Simulation summary

We ran PBE on HfZr3C2Si2 [Pm, no. 6] (remark: doubtful: it includes the strain energy of another functional's geometry) and found that its energy of mixing from Zr2CSi and Hf2CSi in the Pmc21 structure is -5.322 meV/atom.